First-principles data

r²SCAN run on tetragonal Sc5PSe4(100) slab (space group I4/m), 12.8 Å film finished: average distance from each atom to its closest neighbor = 2.602 Å, geometric slab thickness excluding atomic radii = 12.39 Å, minimum distance between any two atoms = 2.530 Å
r2SCAN+rVV10 run on LiFePO4 (space group Cmcm), Cr substituting for Fe, 1 in 4 (remark: doubtful: the reference from which the result counts may be unsound) finished: energy of substitution = -0.91 eV
HSE06 run on trigonal In3Ga4AlN8 (space group P3m1) finished: theoretical largest spacing between adjacent energy levels near the Fermi level = 1.284 eV, theoretical energy gap between occupied and unoccupied states = 1.284 eV
PET-OMat-S+D3(BJ) (machine-learned potential) run on SrLaAgTe3 (space group P21/m) finished: θ_D^el = 183.4 K
HSEsol run on orthorhombic SnW2MoS8 (space group Pmm2), arsenic atom occupying a sulfur lattice site (next to 1 Mo and 2 W), 1 in 16 finished: electronic DOS in a window of about ±0.4 eV centered on the Fermi energy = 0.220 states/eV per atom
SevenNet-l3i5+D3(BJ) (machine-learned potential) run on GdScO3 (space group Pnma) finished: E_f = -3.62 eV atom⁻¹
GGA-PBEsol run on monoclinic MgPtAu6 (space group C2/m), neutral magnesium vacancy defect, 32-atom cell finished: electronic DOS in a window of about ±0.4 eV centered on the Fermi energy = 0.348 states/eV per atom
MS0 run on orthorhombic Cr15Sb (space group Immm), close pair finished: electronic DOS in a window of about ±0.4 eV centered on the Fermi energy = 0.693 states/eV per atom
LDA run on MgZn2 (space group C2/c), (001) surface, 7.2 Å film finished: electronic DOS in a window of about ±0.2 eV centered on the Fermi energy = 0.306 states/eV per atom
WC run on orthorhombic Zr2PtSi2 (space group Immm), neutral platinum-on-silicon antisite defect, 35-atom cell finished: electronic DOS in a window of about ±0.4 eV centered on the Fermi energy = 0.562 states/eV per atom
rev-vdW-DF2 run on triclinic BaPt2InSn (space group P-1) finished: electronic DOS in a window of about ±0.4 eV centered on the Fermi energy = 0.556 states/eV per atom
MS-B86bl run on trigonal Ta4Nb2C3 (space group P3m1) finished: electronic DOS in a window of about ±0.4 eV centered on the Fermi energy = 0.309 states/eV per atom
HISS run on NaIrS2 (space group P-3m1) finished: theoretical smallest valence-to-conduction band gap at the same k-point = 3.079 eV
r²SCAN run on rhombohedral BaCu (space group R-3m), neutral barium vacancy defect, 28-atom cell finished: average nearest-neighbor outward relaxation at the defect site = 0.016 Å, greatest distance moved by any host atom = 0.063 Å
r²SCAN run on monoclinic Ge7SSe3Te3 (space group Cm) finished: unit-cell parameter a = 7.694 Å, b-axis lattice constant = 4.027 Å, unit-cell edge length c = 23.20 Å
GGA-PBEsol run on orthorhombic Na3BaSr2AsSb2 (space group Amm2) finished: electron effective mass m* = 0.16 m_0
r²SCAN run on tetragonal Co2Pt3(110) slab (space group I4/mmm), 7.6 Å film (remark: doubtful: it includes the strain energy of another functional's geometry) finished: surface energy σ = 2.19 J/m^2
r²SCAN run on triclinic LiAg3Cd2Ge2Se6Te2 (space group P1) finished: orientationally averaged effective hole mass (harmonic average) = 0.244 m_0, mixing energy relative to Li2CdGeSe3Te and Ag2CdGeSe3Te in the Cm structure = -0.498 meV per atom
r²SCAN run on Pt3Cu4 (space group R3), Co substituting for Cu (site 1 of 2), 1 in 16 finished: unit-cell parameter a = 7.018 Å, unit-cell edge length c = 6.567 Å, mean dopant–neighbour distance over the 12 closest atoms = 2.654 Å, per-atom volume change ΔV/V_0 = 0.075 %
LDA run on tetragonal Sc5Al3(100) slab (space group I4/mmm), 8.7 Å film (remark: doubtful: it includes the strain energy of another functional's geometry) finished: surface energy σ = 1.44 J/m^2
r2SCAN+D3(BJ) run on monoclinic Pt4S3Se3Te2 (space group Cm), isolated sheet, 1 layer finished: average distance from each atom to its closest neighbor = 2.486 Å, thickness t measured between outermost atomic centres = 8.319 Å, unit-cell parameter a = 3.705 Å, b-axis lattice constant = 6.405 Å
r²SCAN run on monoclinic Mo7Ag (space group C2/m), lithium atom occupying a silver lattice site, 1 in 4 finished: electronic DOS in a window of about ±0.4 eV centered on the Fermi energy = 0.668 states/eV per atom
mBEEF run on hexagonal La4Zn3Si5 (space group P-6m2), silver atom occupying a zinc lattice site (site 1 of 2), 1 in 9 (remark: doubtful: it includes the strain energy of another functional's geometry) finished: energy of substitution = 0.28 eV
GGA-PBEsol run on orthorhombic MoNi2(001) slab (space group Cmcm), 10.4 Å film finished: surface energy σ = 2.56 J/m^2